Computed values

With r2SCAN+rVV10, we obtain for a 3-atom Ir cluster on the bare α-MoO<sub>3</sub>(010) surface (lowest-energy 3D or upright configuration) a shortest Ir-Ir distance within the cluster of 2.34 Å, a shortest distance to a surface O atom of 1.96 Å, a net Bader charge on the cluster of 1.88 e, a net Hirshfeld spin moment on the cluster of 3.6 μB and an adhesion energy against the free cluster frozen in this shape (positive if bound) of 5.51 eV. Calculations on a 5-atom Ir cluster on β-Si3N4(10-10) with 4.5 NH2 and 4.5 NH per nm² (lowest flat-lying form) with r2SCAN+rVV10 (remark: may include a change of the surface itself; the flat form isn't level) yield a shortest Ir-Ir distance within the cluster of 2.29 Å, a shortest distance to a surface N atom of 2.19 Å, a net Bader charge on the cluster of -0.41 e, a net Hirshfeld spin moment on the cluster of 4.7 μB and an adhesion energy against the free cluster frozen in this shape (positive if bound) of 6.26 eV. With r2SCAN+rVV10, we obtain for Ir_4 cluster on α-cristobalite SiO<sub>2</sub>(101) functionalized with F at 4.9 per nm² (lowest-energy 3D or upright configuration) a shortest Ir-Ir distance within the cluster of 2.28 Å, a shortest distance to a surface O atom of 2.09 Å, a net Bader charge on the cluster of 0.05 e, a net Hirshfeld spin moment on the cluster of 4.0 μB and an adhesion energy against the free cluster frozen in this shape (positive if bound) of 1.01 eV. Calculations on a 4-atom Ir cluster on bare IrO2(110) (lowest heaped or upright form) with r2SCAN+rVV10 (remark: the thin slab distorts) yield a shortest Ir-Ir distance within the cluster of 2.34 Å, a shortest distance to a surface O atom of 1.96 Å, a net Bader charge on the cluster of 1.29 e, a net Hirshfeld spin moment on the cluster of 0.5 μB and an adhesion energy against the free cluster frozen in this shape (positive if bound) of 10.76 eV. Calculations on a 3-atom Ir cluster on bare wurtzite ZnO(10-10) (lowest heaped or upright form) with r2SCAN+rVV10 yield a shortest Ir-Ir distance within the cluster of 2.35 Å, a shortest distance to a surface O atom of 2.02 Å, a net Bader charge on the cluster of 0.13 e, a net Hirshfeld spin moment on the cluster of 2.7 μB and an adhesion energy against the free cluster frozen in this shape (positive if bound) of 5.14 eV. With r2SCAN+rVV10, we obtain for a 3-atom Ir cluster on the bare GaN(10-10) surface (lowest-energy 3D or upright configuration) a shortest Ir-Ir distance within the cluster of 2.37 Å, a shortest distance to a surface N atom of 2.05 Å, a net Bader charge on the cluster of 0.00 e, a net Hirshfeld spin moment on the cluster of 2.8 μB and an adhesion energy against the free cluster frozen in this shape (positive if bound) of 6.59 eV. Calculations on a cluster of 4 Ir atoms on a single layer of 1T-PtSe<sub>2</sub> (most favorable lying-down configuration) with r2SCAN+rVV10 (remark: the program warned about an electronic state) yield a shortest Ir-Ir distance within the cluster of 2.34 Å, a shortest distance to a surface Se atom of 2.33 Å, a net Bader charge on the cluster of 0.07 e, a net Hirshfeld spin moment on the cluster of 0.5 μB and an adhesion energy against the free cluster frozen in this shape (positive if bound) of 4.87 eV. With DFT (PBEsol), we obtain for a 4-atom Ir cluster on clean beta-phase Mo<sub>2</sub>N(001) (lowest-energy 3D or upright configuration) a shortest Ir-Ir distance within the cluster of 2.46 Å, a shortest distance to a surface N atom of 1.95 Å, a net Bader charge on the cluster of -1.58 e, a net Hirshfeld spin moment on the cluster of 0.0 μB and an adhesion energy against the free cluster frozen in this shape (positive if bound) of 14.63 eV.